Calculated properties

hybrid DFT (HSE06) run on carbon (Fd-3m), copper at a substitutional site, charge 0, spin 3/2, about Td symmetry, nucleus: C with 4 C at 1.54 to 1.55 Å, 2.96 Å from the atom with the most spin, mean of 12 alike finished: smallest-magnitude principal value of the ¹³C hyperfine tensor = 1.51 MHz, intermediate-magnitude principal value of the ¹³C hyperfine tensor = 2.50 MHz, largest-magnitude principal value of the ¹³C hyperfine tensor = 2.88 MHz, core-polarization contribution to the ¹³C isotropic hyperfine coupling constant = -0.55 MHz
r²SCAN+rVV10 run on a free-standing (210) film of 7 cation layers cut from antipolar orthorhombic (Pbca) Hf0.5Zr0.5O2, indexed on a 10.0 × 5.2 × 5.1 Å cell, Hf and Zr in alternate planes, bare (remark: not checked against measurements) finished: average M–O_2c bond length at the lower-vacuum-level surface = 2.00 angstrom, mean Bader partial charge of O with cation coordination number 2 at the lower-vacuum-level termination = -1.25 e, average M–O_3c bond length at the lower-vacuum-level surface = 2.11 angstrom, mean Bader partial charge of O with cation coordination number 3 at the lower-vacuum-level termination = -1.32 e
PBEsol on rescaled r²SCAN geometries run on nickel monosilicide (Pnma), unsupported (100) film with a thickness of 3.07 nm, made, 48-atomic-layer slab, Si-terminated on both sides, unrelaxed spacing of 0.87 Å to the subsurface Ni layer (remark: not checked against measurements) finished: energy per atom relative to the bulk crystal at 0 K = 0.118 eV per atom, (E − E_bulk)/A at 0 K (A the nominal surface area) = 2.45 J/m²
DFT (r2SCAN) run on Ge-substituted Pbca Hf₀.₅Zr₀.₅O₂ (antipolar orthorhombic), Ge/(all cations) = 6.25%, in-plane lattice fixed to the polar phase's (001) plane at -1% biaxial strain, most stable orientation of this phase, one Hf₁₅Zr₁₅Ge₂O₆₄ special quasirandom structure (remark: not checked against measurements) finished: relative energy with respect to the ferroelectric Pca2_1 film = 10.6 meV per formula unit
harmonic transition-state theory on RPBE//rev-vdW-DF2 run on reaction Al(C₂H₅)₃* + TaF₅* → Al(C₂H₅)₃F* + TaF₄* on the Al-terminated Al₃Ta(110) surface (remark: only an estimate, as no saddle converged; further bonds break past the saddle) finished: log10 of the forward rate constant in site⁻¹ s⁻¹ at 200 °C and unit coverages = 11.3, log10 of the forward rate constant in site⁻¹ s⁻¹ at 300 °C and unit coverages = 11.6, log10 of the forward rate constant in site⁻¹ s⁻¹ at 400 °C and unit coverages = 11.9, log10 of the backward rate constant in site⁻¹ s⁻¹ at 300 °C and unit coverages = 3.4
hybrid DFT (HSE06) run on wurtzite Ga₀.₇₅Sc₀.₂₅N alloyed with Gd at 8.33% of the cation sites, σ = 0, single SQS configuration, Ga₃₂Sc₁₂Gd₄N₄₈ (remark: this method missed its lab check; 4f levels left out) finished: calculated Eg (counting any defect levels) = 3.45 eV
transition-state theory on r²SCAN+rVV10 run on bare ruthenium(0001), RuO4 adsorbed on a full inhibitor layer of trimethylamine (bound by NMe3 → C3H8N* + ½ H2; 3.2 per nm²), supercell area 1.57 nm², p_gas = 10 Pa (remark: not checked against measurements; with estimated vibrations) finished: log10 of the equilibrium fractional coverage by the intact molecule at 250 °C, ignoring reactions = 0.0
PBEsol on HSE06 geometries run on zincblende Si₀.₅Ge₀.₅, iron at an interstitial site, an ordered alloy, charge 0, spin 1, about Td symmetry, nucleus: Si with 4 Ge at 2.40 to 2.42 Å and 1 Fe at 2.42 Å, 2.42 Å from the atom with the most spin, mean of 4 alike finished: integrated spin magnetization in the atom's Voronoi volume = 0.027 electrons